compound & symmetry & functional & remark & energy of mixing ΔE_mix (reference states: SrAlGe and SrGaGe, both in space group P6̄m2) [meV atom⁻¹] \\
\hline
Ga₃AlSr₄Ge₄ & P6̄m2, No. 187 & PBEsol+D3(BJ) & doubtful: it includes the strain energy of another functional's geometry & 0.728 \\